Calculated properties

Within DFT (r2SCAN), an O atom (neighbours Ga at 1.88 Å (which has 4 O), Zn at 1.97 Å (4 O), Zn at 2.01 Å (3 O), Zn at 2.03 Å (4 O); 3.19 Å from the defect) at an O vacancy (charge +2; the missing O was bonded to 2 Ga and 1 Zn; nearest metals Zn at 2.3 Å, Ga at 2.9 Å, Ga at 2.9 Å, Zn at 3.0 Å and Zn at 3.2 Å) in amorphous Ga-Zn-O with Ga:Zn = 1:5 (remark: not checked against measurements; a learned potential made the glass; includes a lasting rearrangement of the glass; without the cell's charged background, about 0.2 eV higher per unit of positive charge; with the core hole its sign may differ) is found to have an initial-state O 1s binding-energy shift (relative to its element's mean in the defect-free film) of 0.41 eV and an initial-state O 1s binding-energy shift (relative to the same atom without the defect) of 0.85 eV.
Within hybrid DFT (HSE06), a Fe-on-Hf substitution in zircon-type HfSiO$_4$ (spin magnetic moments of 7 and 6 μB in charge states +1 and 0, respectively, metastable in charge state +1) (remark: the spin is unsure) is found to have a mass-weighted displacement ΔQ between the charge states (+1/0) of 2.84 amu^½ Å and a largest displacement of an atom between the charge states (+1/0) of 0.18 Å.